Computed values

amorphous HfO2 with a surface OH density of 6.7 nm⁻², surface Hf atom (bonded to 6 O, and to F of the adsorbate; 3.1 Å below the adsorbate-free surface's top heavy atom) beside intact adsorbed MoF6, adsorption density 0.84 nm⁻² by r2SCAN ΔSCF on r2SCAN+rVV10 geometries (remark: its lab check passed, but had no case like this; one small patch, and a learned potential made the glass; partly dissociated, with a bond stretched by over 18%; a bond of the surface opens; less sure for a transition metal in a compound) → core-level Hf 4f7/2 binding-energy shift (relative to the substrate's own line) 0.71 eV, initial-state part of the Hf 4f7/2 shift (relative to the substrate's own line) 0.60 eV, final-state (screening) part of the Hf 4f7/2 shift (relative to the substrate's own line) 0.11 eV